Computed values

B4O5F2 [Cmc21] by DFT (r2SCAN) -> density 2.83 g cm⁻³, energy relative to the most stable decomposition products -4 meV per atom, cohesion energy 6.36 eV/atom
Rb2LiLuF6 [#225] by hybrid DFT (HSE06) -> theoretical band gap 9.06 eV
OsSbAs [#31] by hybrid DFT (HSE06) -> theoretical min. direct gap 1.53 eV
Li4TiF7 [Imm2] by r²SCAN+U -> average volume per atom 12.1 Å³/atom
KTcO(PO4) [#33] by DFT (r2SCAN) (remark: the magnetic order is undecided) -> total magnetic moment per atom 0.00 Bohr magnetons per atom
Mn4Co7Si6 [#229] by DFT (r2SCAN) (remark: the magnetic order is undecided) -> total magnetic moment per atom 1.05 Bohr magnetons per atom
SnH4 [#15] by hybrid DFT (HSE06) -> theoretical min. direct gap 6.44 eV
CsInBr3 [Fm-3m] by DFT (r2SCAN) -> density 4.23 g cm⁻³, energy relative to the most stable decomposition products 22 meV per atom, cohesion energy 2.84 eV/atom
Cd3Hf2O7 [#36] by an optimally tuned hybrid (PBE-based, with a spin-orbit correction) -> excess of the minimum direct energy gap over Eg as predicted by the optimally tuned hybrid 0.00 eV
La2Co5C3 [#127] by DFT (r2SCAN) -> density 7.35 g cm⁻³, energy relative to the most stable decomposition products 88 meV per atom, cohesion energy 5.54 eV/atom, Fermi-level density of states 0.44 per eV per atom
RuRh [P-6m2] by DFT-PBE -> average volume per atom 13.9 Å³/atom
Li2UO4 [C2/m] by DFT (r2SCAN) -> total magnetic moment per atom 0.00 Bohr magnetons per atom
BaPt2Be2 [#139] by DFT-PBE -> formation energy -0.54 eV/atom
CaLu3N3 [#221], ISPIN = 1 by DFT (r2SCAN) -> average volume per atom 15.7 Å³/atom
NaB2AsO6 [#148], compare: mixture by BEEF-vdW -> BEEF-vdW formation energy -1.888 eV/atom, Bayesian error estimate for the energy of formation (BEEF-vdW) 0.194 eV/atom, spread in the energy relative to the mixture of competing phases 38 meV per atom, fraction of the ensemble in which it is lower in energy than the mixture of competing phases 8 %
CsZn3AlSe5 [#17] by r²SCAN+rVV10 -> average volume per atom 25.2 Å³/atom